First-principles data

Formula & Space group & Method & Result \\
\hline
Cu3 Na1 S4 Ti1 & No. 215 & r2SCAN meta-GGA & electron density of states mass 4.1 m_e; effective density of conduction states at 300 K 2.1e+20 per cm³; distance to the next conduction band 0.28 eV; hole mass 1.0 m_e; hole density of states mass 2.3 m_e; effective density of valence states at 300 K 9e+19 per cm³ \\
C21H14N2O & No. 4 & r2SCAN+rVV10 & electron density of states mass 11 m_e; effective density of conduction states at 300 K 9.3e+20 per cm³; distance to the next conduction band 0.00 eV; hole mass 3.1 m_e; hole density of states mass 3.5 m_e; effective density of valence states at 300 K 1.6e+20 per cm³ \\
MnTe2O5 & Pbcn & r2SCAN+U & electron density of states mass 1.2 m_e; effective density of conduction states at 300 K 3.2e+19 per cm³; distance to the next conduction band of its spin 0.40 eV; hole mass 2.9 m_e; hole density of states mass 5.8 m_e; effective density of valence states at 300 K 3.5e+20 per cm³ \\
Cl2 Cs2 I4 Te1 & No. 139 & r2SCAN+rVV10 & electron density of states mass 1.1 m_e; effective density of conduction states at 300 K 2.8e+19 per cm³; distance to the next conduction band 1.09 eV; hole mass 1.0 m_e; hole density of states mass 2.7 m_e; effective density of valence states at 300 K 1.1e+20 per cm³ \\
Cs2 F2 H2 Sr1 & No. 139 & r2SCAN+rVV10 & electron density of states mass 0.57 m_e; effective density of conduction states at 300 K 1.1e+19 per cm³; distance to the next conduction band 0.77 eV; hole mass 1.8 m_e; hole density of states mass 8.2 m_e; effective density of valence states at 300 K 5.8e+20 per cm³ \\
Ca1 S4 Sn2 & No. 40 & r2SCAN+rVV10 & electron density of states mass 0.90 m_e; effective density of conduction states at 300 K 2.1e+19 per cm³; distance to the next conduction band 0.59 eV; hole mass 0.64 m_e; hole density of states mass 0.63 m_e; effective density of valence states at 300 K 1.3e+19 per cm³ \\
Ag1 Br6 Fe1 Rb2 & No. 225 & r2SCAN+U+rVV10 & electron density of states mass 1.5 m_e; effective density of conduction states at 300 K 4.8e+19 per cm³; distance to the next conduction band of its spin 0.20 eV; hole mass 0.56 m_e; hole density of states mass 1.3 m_e; effective density of valence states at 300 K 3.7e+19 per cm³ \\
K5TcO6 & C2/m & r2SCAN meta-GGA & electron density of states mass 3.9 m_e; effective density of conduction states at 300 K 2e+20 per cm³; distance to the next conduction band 0.06 eV; hole mass 10 m_e; hole density of states mass 19 m_e; effective density of valence states at 300 K 2.2e+21 per cm³ \\
Eu1 F6 Rb3 & No. 166 & r2SCAN meta-GGA & electron density of states mass 18 m_e; effective density of conduction states at 300 K 1.9e+21 per cm³; distance to the next conduction band of its spin 3.48 eV; distance to the conduction bottom of the other spin 3.55 eV; hole density of states mass 32 m_e; effective density of valence states at 300 K 4.5e+21 per cm³ \\
As1 Bi1 Cs4 Cu2 & No. 38 & r2SCAN+rVV10 & electron density of states mass 0.91 m_e; effective density of conduction states at 300 K 2.2e+19 per cm³; distance to the next conduction band 0.31 eV; hole mass 2.1 m_e; hole density of states mass 3.0 m_e; effective density of valence states at 300 K 1.3e+20 per cm³ \\
Ce1 N6 Sr3 Th2 & No. 12 & r2SCAN meta-GGA & electron density of states mass 5.7 m_e; effective density of conduction states at 300 K 3.4e+20 per cm³; distance to the next conduction band 0.01 eV; hole mass 1.1 m_e; hole density of states mass 3.1 m_e; effective density of valence states at 300 K 1.3e+20 per cm³ \\
Rb2Sr(TeO3)2 & R-3m & r2SCAN meta-GGA & electron density of states mass 6.5 m_e; effective density of conduction states at 300 K 4.2e+20 per cm³; distance to the next conduction band 0.46 eV; hole mass 6.4 m_e; hole density of states mass 13 m_e; effective density of valence states at 300 K 1.2e+21 per cm³ \\
Ca1 O8 P2 U1 & No. 62 & r2SCAN+U & electron density of states mass 5.1 m_e; effective density of conduction states at 300 K 2.9e+20 per cm³; distance to the next conduction band of its spin 0.00 eV; distance to the conduction bottom of the other spin 1.01 eV; hole mass 39 m_e; hole density of states mass 22 m_e \\
C12H12N2O6 & P-1 & r2SCAN+rVV10 & electron density of states mass 7.6 m_e; effective density of conduction states at 300 K 5.2e+20 per cm³; distance to the next conduction band 0.39 eV; hole mass 4.1 m_e; hole density of states mass 4.4 m_e; effective density of valence states at 300 K 2.3e+20 per cm³ \\
C19H12BrN & No. 2 & r2SCAN+rVV10 & electron density of states mass 4.2 m_e; effective density of conduction states at 300 K 2.1e+20 per cm³; distance to the next conduction band 0.00 eV; hole mass 6.4 m_e; hole density of states mass 5.4 m_e; effective density of valence states at 300 K 3.1e+20 per cm³ \\
La2 Mg1 O4 & No. 139 & r2SCAN meta-GGA & electron density of states mass 0.58 m_e; effective density of conduction states at 300 K 1.1e+19 per cm³; distance to the next conduction band 1.37 eV; hole mass 2.0 m_e; hole density of states mass 6.6 m_e; effective density of valence states at 300 K 4.2e+20 per cm³ \\